Simulation summary

r2SCAN+U, from the elastic constants run on KNaNi2O4 (P1) finished: longitudinal elastic wave velocity of the polycrystalline aggregate = 4.78 km/s, S-wave velocity VS of the polycrystalline aggregate = 2.33 km/s, elastic Debye temperature = 295 K
DFT-r2SCAN run on Fe5Ge6Te6 (P-3m1) finished: shear modulus = 17 GPa, Young's modulus E = 43 GPa
DFT-HSE06 run on RbIrNbO6 (Cm) finished: calculated band gap Eg = 1.46 eV
DFT-r2SCAN run on Li6Al2Si (P-3m1) finished: intrinsic resistivity at 300 K = 22.4 μΩ-cm